formula & symmetry & theory & result \\
\hline
RhCuIn$_{2}$ & P4/mmm, no. 123 & r2SCAN & Cu–In nearest-neighbor distance 2.78 Å; Rh–In nearest-neighbor distance 2.78 Å \\
Ag$_{3}$PuCl$_{6}$ & R$\bar{3}$, no. 148 & r2SCAN+rVV10 & Ag–Cl nearest-neighbor distance 2.65 Å; Pu–Cl nearest-neighbor distance 2.72 Å \\